Calculated properties

Calculations on hexagonal HfB2 with r²SCAN yield a crystal density of 11.21 g cm⁻³, an energy relative to competing phases of -271 meV atom⁻¹, an E_coh per atom of 7.32 eV atom⁻¹ and a total density of states (TDOS) at EF of 0.09 per eV per atom. In experiments on it, the density is 11.2 g/cm³ (hexagonal, theoretical density) and the cohesive energy is 494 kcal/mol (derived from the formation enthalpy). With r²SCAN, we obtain for Fe4Ga2O9 (space group P-3c1) a crystal density of 5.66 g cm⁻³, an energy relative to competing phases of 31 meV atom⁻¹ and an E_coh per atom of 5.12 eV atom⁻¹. Calculations on α-RhBi2 with r2SCAN+rVV10 yield a crystal density of 11.81 g cm⁻³, an energy relative to competing phases of -50 meV atom⁻¹, an E_coh per atom of 3.87 eV atom⁻¹ and a total density of states (TDOS) at EF of 0.16 per eV per atom. As measured, it has a density of 11.94 g/cm³ (α, X-ray). Calculations on TiGe3N5 (space group Pnma) with r²SCAN yield a crystal density of 4.01 g cm⁻³, an energy relative to competing phases of 79 meV atom⁻¹ and an E_coh per atom of 4.96 eV atom⁻¹.